Formula, Symmetry, Case, Method, Remark, E_strained − E_unstrained [meV per atom], Mean in-plane stress σ∥ (positive = tensile) [GPa]
CsTlTaCl6, P3m1, -3% biaxial strain in the (0001) plane, MACE-MPA-0 (machine-learned potential), doubtful: it relaxed to a cell whose proportions differ from the given one's by over 8%, 6.981, -1.143